gas-phase dissociative electron attachment e⁻ + HNEt2 → CH3CH2NHCH2CH2⁻ + H, parent molecule: diethylamine
functional: PBE0-D3(BJ)//ωB97X-D3(BJ)
remark: not checked against measurements
thermochemical threshold at 0 K: 4.04 eV

process WSCl₄(g) + e⁻ → WCl₄(g) + S⁺(g) + 2e⁻
functional: ωB97M-V//ωB97X-D3(BJ)
remark: not checked against measurements
thermochemical threshold at 0 K: 14.10 eV

gas-phase dissociative electron attachment e⁻ + GaCl2(NMe2) → GaCl2⁻ + NMe2
functional: B2GP-PLYP-D3(BJ)//ωB97X-D3(BJ)
remark: not checked against measurements
thermochemical threshold at 0 K: 0.21 eV

electron-attachment-induced fragmentation of vapor-phase BCl(PH₃) into B(PH₃)⁻ and neutral Cl
functional: ωB97M-V//ωB97X-D3(BJ)
remark: not checked against measurements; a ground state's spin is unsure; the neutral has a lower form
thermochemical threshold at 0 K: 4.26 eV